First-principles data

We ran optB88-vdW//rev-vdW-DF2 on SiHN(C(CH3)(NCH(CH3)2))(CH(CH3)2) adsorbed on Ni/Si-terminated NiSi(010) (axes b < a < c) (remark: the same calculation in rev-vdW-DF2 missed its lab check) and found that its formation energy with CH4(g), NH3(g), SiH4(g) and H2(g) as reference species is 4.19 eV.
We ran RPBE on an Ir self-adatom on Ir(111) with 25 at.% Ga in the outermost layer (remark: the same calculation in r2SCAN+rVV10 missed its lab check on metal adatoms; the added element's arrangement is assumed) and found that its E_ads (vs. isolated atom, negative = bound) is -4.899 eV.
We ran HSE06 on r²SCAN geometries on an ordered alloy with In substituting for 1 of 16 Si atoms in Si [Fd-3m] (F-43m Si15In cell, zero net charge, (111)[11-2] shear deformation with all other strains free to relax) (remark: not checked against measurements; earlier instabilities weren't tested) and found that its ideal shear strength (estimated at the r2SCAN peak strain) is 7.64 GPa.
We ran transition-state theory on rev-vdW-DF2//r²SCAN+rVV10 (no better than guessing on published processes) on the initial uptake of HfI4 with no inhibitor on bare Pt(111) vs. a-SiO2 (4.1 OH/nm²) (precursor pressure of 10 Pa) (remark: this method missed its lab check on sticking probabilities; first steps on ideal surfaces, not a film's selectivity; one patch of a glass that a learned potential made; the reference surface relaxed to a lower form; the slab has a lower form; this approach missed its lab check on selectivity; uptake on Pt(111) may be too high) and found that its log10 of the ratio of the uptake rate on Pt(111) to that on SiO2 at 150 °C is 0.0, its log10 of the ratio of the uptake rate on Pt(111) to that on SiO2 at 250 °C is 0.0 and its log10 of the ratio of the uptake rate on Pt(111) to that on SiO2 at 350 °C is 0.2.
When Au on Si's site in 4H-SiC [P63mc] (on the hexagonal site of Si, net spin 2 μB at charge -1 and 1 μB at charge -2) is calculated with r2SCAN, the mass-weighted structural difference ΔQ = (Σ mi ΔR_i²)^½ between charge states -1 and -2 is 1.07 amu^½ Å and the largest atomic displacement between the -1 and -2 charge states is 0.06 angstrom.
When the gas-phase silylation Pt(CH3)3Cp + Si2H6 → Pt(SiH3)(CH3)2Cp + SiH3CH3 is calculated with transition-state theory with Eckart tunneling on ωB97M-V//ωB97X-D3(BJ) (remark: not checked against measurements; part of the path wasn't followed, so the barrier may be higher), the log10 rate constant (cm3 molecule-1 s-1, 100 °C, high-P limit) is -36.3, the log10 rate constant (cm3 molecule-1 s-1, 200 °C, high-P limit) is -32.0, the log10 rate constant (cm3 molecule-1 s-1, 300 °C, high-P limit) is -29.2 and the log10 rate constant (cm3 molecule-1 s-1, 400 °C, high-P limit) is -27.2.
We ran r²SCAN-D4//ωB97X-D3(BJ) on the reactant complex of the gas-phase protolysis BCl3 + HN(CH3)2 → BCl2N(CH3)2 + HCl (singlet) (remark: not checked against measurements) and found that its H − H(separated reactants) at 298 K is -127.9 kJ/mol.
When one Pd atom on suspended graphene containing a single C vacancy (adsorption geometry, 71-atom sheet under periodic boundary conditions) is calculated with r²SCAN+rVV10, the work function on the adatom side of the sheet is 3.84 eV.
We ran HISS on interstitial Ge in zinc-blende SiGe [F-43m] (an ordered alloy, net spin 1 μB at charge +1 and 0 μB at charge 0, in a metastable form at charge +1) (remark: one charge is never the lowest (negative U); the same atoms are lower as another defect) and found that its mass-weighted structural difference ΔQ = (Σ mi ΔR_i²)^½ between charge states +1 and 0 is 4.88 amu^½ Å and its largest atomic displacement between the +1 and 0 charge states is 0.63 angstrom.
When a Zn atom (bonded to 5 O; to 4 O without the defect; 3.97 Å from the defect) at an O vacancy (charge +2; the missing O was bonded to 2 In and 1 Ga; nearest metals In at 2.1 Å, In at 2.5 Å, Ga at 2.6 Å, Ga at 3.2 Å and Zn at 3.6 Å) in InGaZnO4 (amorphous, low density, 5.53 g/cm³) is calculated with r2SCAN (remark: such values missed their lab check; a learned potential made the glass; includes a lasting rearrangement of the glass), the ⁶⁷Zn NMR quadrupolar coupling parameter C_Q is -28.6 MHz and the EFG asymmetry parameter η is 0.33.
When the isolated neutral Be–Pd diatomic system (lowest state found, a positive value means Pd is the positive end of the dipole) is calculated with scalar-relativistic r²SCAN, the dipole moment at a separation of 0.9 Å is -1.80 D, the dipole moment at a separation of 1 Å is -0.12 D, the dipole moment at a separation of 1.1 Å is 0.58 D, the dipole moment at a separation of 1.2 Å is 0.88 D, the dipole moment at a separation of 1.3 Å is 0.99 D and the dipole moment at a separation of 1.4 Å is 0.98 D.
We ran r²SCAN ΔSCF on r²SCAN+rVV10 geometries on a Ga atom (in CH3Ga; bonded to C, and to 4 Mo of the surface) of reacted GaMe3 (split into CH3Ga (on Mo) and 2 × CH3 (on Mo)) on adsorbate-free Mo(110) (at a coverage of 0.89/nm²) (remark: not checked against measurements; other products may be lower) and found that its core-level Ga 2p3/2 binding-energy shift (relative to Ga bonded to 3 C in gaseous GaMe3, after adding the adsorbate-free surface's work function) is -2.73 eV, its initial-state part of the Ga 2p3/2 shift (relative to Ga bonded to 3 C in gaseous GaMe3, after adding the adsorbate-free surface's work function) is 0.84 eV and its final-state (screening) part of the Ga 2p3/2 shift (relative to Ga bonded to 3 C in gaseous GaMe3, after adding the adsorbate-free surface's work function) is -3.57 eV.
We ran r²SCAN+rVV10 on I-adsorbed Al(111) (θ = 7.3 I/nm², initially adsorbate-free surface) (cell area 0.83 nm²) (remark: a rebuilt layer, which a real surface needn't reach) and found that its number of cleaved back bonds in the supercell is 9.
When the reaction C4H12NSi* + H2 → C4H13NSi + H* at a full inhibitor layer of bis(dimethylamino)dimethylsilane (bound by SiMe2(NMe2)2 + H* → SiC4H12N* + C2H7N; 1.8 per nm²) on amorphous Al2O3 film surface with an areal OH density of 7.2/nm² (supercell area of 1.11 nm²) is calculated with optB88-vdW//r²SCAN+rVV10 (remark: r2SCAN+rVV10 missed its lab check on layers' densities and losses; one patch of a glass that a learned potential made; the slab has a lower form), the activation barrier from the adsorbed state is 2.63 eV, the ΔE‡ relative to the separated reactants is 2.51 eV, the final-state energy with products adsorbed, relative to reactants at infinite separation is 1.44 eV, the reaction energy from the separated reactants to the separated products is 2.34 eV, the E(separated products) − E(separated reactants), with the surface annealed is 2.17 eV and the by-product desorption energy is 0.90 eV.
When a double Sc-for-Al substitution, as a pair, at the (21-30)-plane 180° domain wall in wurtzite AlN (IDB*, kink density 1 per 2.5 cells, wall displacement via kink migration, defect charge state q = 0, located at (0.333, 0.667, 0) and (-0.333, 0.333, 0.5) in the non-polar reference (parent) cell, wall coverage one per 82 Å²) is calculated with PBEsol on r²SCAN+rVV10 geometries (remark: not checked against measurements), the overall energy barrier for the domain wall to pass the defect, easier direction is 1.042 eV, the maximum cumulative energy rise as the domain wall passes the defect, harder direction is 1.042 eV and the Eb of the pristine domain wall (same wall area) is 0.940 eV.
We ran B2GP-PLYP-D3(BJ)//ωB97X-D3(BJ) on the gas-phase ion-pair formation e⁻ + Si(O)MeCl → SiOCl⁻ + CH3⁺ + e⁻ (remark: not checked against measurements) and found that its minimum energy thermochemically required for the reaction at 0 K is 10.28 eV.
When CCHCHCCHCO(ads) → CHCCHCHC(ads) + CO(ads) on Rh(211) is calculated with RPBE//rev-vdW-DF2, the forward barrier Ea,fwd, referenced to the adsorbed reactant is 0.46 eV.
When MoOCl4 on an initially clean (110) surface of RuO2 (non-dissociative adsorption, θ = 0.85 nm⁻²) is calculated with r²SCAN+rVV10 (remark: the slab's magnetism is unchecked; the slab's magnetism is probably much exaggerated; at best metastable, as a reacted form is lower in r2SCAN+rVV10), the Bader charge on the adsorbate (net, positive for electron loss) is -0.52 e, the work function change upon adsorption is 0.60 eV and the absolute Hirshfeld spin moment of the adsorbate is 0.83 μ_B.
When the 180° domain wall on (31-40) in wurtzite InN (an IDB* with a kink every 3½ cells, whose step moves those kinks, at -2% biaxial strain across the polar axis) is calculated with PBEsol (remark: not checked against measurements; one structure has almost no gap), the EDW is 255.8 mJ/m² and the Peierls energy barrier for one-step translation of the whole domain wall is 123.1 mJ/m².
We ran r2SCAN on the fcc Cu(001) / Al-terminated CsCl-type RuAl(001) junction (stacking from bottom to top, 13:10 coincidence cell, strain ≤ 1.7%, close-packed rows rotated by 15° from one crystal to the next) (remark: this method missed its lab check; an idealized interface) and found that its work of adhesion between lower Cu and upper RuAl is 2.30 J/m^2.
When wurtzite AlN with In on 41.7% of the cation sites (stress-free, one quasi-random Al28In20N48 cell, lowest unconstrained path found for polarization reversal in 48 formula units) is calculated with LDA (remark: not checked against measurements), the polarization switching barrier is 96.8 meV per formula unit.
When the isolated neutral Al–Zr diatomic system (lowest-energy spin-unrestricted solution found) is calculated with scalar-relativistic r²SCAN, the ⟨S²⟩ value at R = 1.1 Å is 3.82, the ⟨S²⟩ value at R = 1.2 Å is 0.77, the ⟨S²⟩ value at R = 1.3 Å is 0.77, the ⟨S²⟩ value at R = 1.4 Å is 0.77, the ⟨S²⟩ value at R = 1.5 Å is 0.77 and the ⟨S²⟩ value at R = 1.6 Å is 0.77.
We ran LDA on perovskite-phase SrTiO3 with Ba occupying 2 of the Sr sites in 8 formula units (one fully relaxed SQS supercell, Cm symmetry, apc ≤ bpc ≤ cpc) (remark: not checked against measurements; the cell is polar, so this may be a frozen ferroelectric's response; its symmetry isn't settled; omits the quantum motion that keeps real SrTiO3 non-polar; includes local shifts around the defects) and found that its P_ion (formal charges) is 9.3 μC cm⁻².
We ran ωB97X-D3(BJ) on the gas-phase ligand exchange B(CH3)3 + SiH2Cl2 → BCl(CH3)2 + SiH2ClCH3 and found that its ΔSr(T = 298 K, P = 1 bar) is 12.6 J/(mol K) and its zero-point vibrational energy contribution to the heat of reaction is 0.6 kJ/mol.
We ran PBE0-D3(BJ)//ωB97X-D3(BJ) on the gas-phase dissociative ionization e⁻ + AlMe3(NH3) → AlMe2(NH3) + CH3⁺ + 2 e⁻ (remark: not checked against measurements) and found that its minimum energy thermochemically required for the reaction at 0 K is 13.50 eV.
When the aqueous cleavage of the Si-O bond of Si(OH)3-OB(OH)2 (a cluster model of borosilicate glass) by H3PO4 (3 further explicit waters, etchant at 1 mol/L, associative path) is calculated with LC-ωPBE-D3(BJ)/SMD//B3LYP-D4 (remark: this method missed its lab check; the change with temperature is unreliable), the log10 of the pseudo-first-order Eyring rate constant per bond in s⁻¹ at 80 °C and 1 mol/L etchant is 2.2 and the log10 of the pseudo-first-order Eyring rate constant per bond in s⁻¹ at 160 °C and 1 mol/L etchant is 2.1.
We ran r2SCAN on an O atom (bonded to 3 In; 3.63 Å from the defect) at interstitial H (charge -1; as a hydroxyl; nearest metals Ga at 2.3 Å, Ga at 2.8 Å, In at 2.9 Å, Zn at 2.9 Å and In at 3.3 Å) in non-crystalline In–Ga–Zn oxide with [In]:[Ga]:[Zn] = 2:2:1 (remark: not checked against measurements; a learned potential made the glass; metals trap two of the electrons, and in HSE06 such forms are almost never as stable as charge +1; includes a lasting rearrangement of the glass; without the cell's charged background, about 0.2 eV higher per unit of positive charge; with the core hole its sign may differ) and found that its initial-state O 1s core-level binding energy shift relative to the O average in the defect-free film is -0.59 eV and its initial-state O 1s core-level binding energy shift relative to the same atom in the defect-free structure is 0.04 eV.
We ran r²SCAN-D4//ωB97X-D3(BJ) on the gas-phase electron–PtO(OH)2 collision process yielding the Pt(OH)2⁺ fragment ion, a neutral O atom and 2 free electrons (remark: not checked against measurements; a ground state's spin is unsure) and found that its minimum energy thermochemically required for the reaction at 0 K is 12.90 eV.
When the AlF2 adsorbate on Ru(0001) is calculated with r²SCAN+rVV10//rev-vdW-DF2 (remark: the same calculation in rev-vdW-DF2 missed its lab check), the energy of formation from Al(s), HF(g) and H2(g) is -4.28 eV.
We ran ωB97M-V//ωB97X-D3(BJ) on loss of OH⁺ from gaseous SnCl(OH)2⁺ to leave neutral SnCl(OH) (remark: not checked against measurements) and found that its dissociation energy at 0 K is 6.44 eV.
We ran r2SCAN on vacancy-assisted platinum migration in WSi2 [I4/mmm] (substitutional on the Si site, paired with V_Si) and found that its Bader charge on Pt at the saddle point is -1.43 e, its transition-state platinum magnetic moment is 0.0 μ_B, its relaxation volume at the saddle point is 6.4 Å3, its shortest Pt-Si interatomic distance at the saddle point is 2.38 angstrom and its shortest Pt-W interatomic distance at the saddle point is 2.67 angstrom.
When an O vacancy near the a-Al2O3/monolayer-MoS2 interface (1.5 Å into the amorphous Al2O3 from interface 1, total charge 0, reaction: the O vacancy + H2 → 2 H on its cations) is calculated with RPBE (remark: one path at one site in one model; an end point may not be fully relaxed; may include a change elsewhere in the stack; not checked against measurements), the EFS relative to neutral site + H2(g) is -0.20 eV.